Calculated properties

DFT (r2SCAN) predicts that a (201)-oriented sodium surface (P4$_{2}$/mnm, #136) has a workfunction of 2.67 eV. In the lab, Na (Im-3m) shows a work function of 2.8 eV (photoelectric effect).